## bilayer Na₂Pt(OH)₆
r2SCAN+rVV10 results
remark: this method failed a lab check: normal stiffness
normal stiffness: 168.9 GPa/nm

## β-Ga₂O₃(100)/ReO₃ interface
r2SCAN results
interface energy: 1.22 J/m²